Calculated properties

Within r²SCAN+rVV10, Na3BS3 (C2/c) is found to have a theoretical density of 2.09 g/cm³, a decomposition energy (negative if stable) of -67 meV per atom and an atomization energy per atom of 3.83 eV atom⁻¹.
Within r²SCAN+D4, the (102) surface of LaSI (P4/nmm) is found to have a surface formation energy of 0.45 J m⁻².
Within r²SCAN hyperfine tensor with core polarisation, the NV⁻ center in diamond with three Si atoms at cap sites under (+1.2, +1.2, 0)% strain is found to have an isotropic hyperfine coupling of ¹³C at C1 of 123 MHz.
Within DFT (r2SCAN), BaCu8Sc (P6/mmm) is found to have an E_form of -0.01 eV atom⁻¹.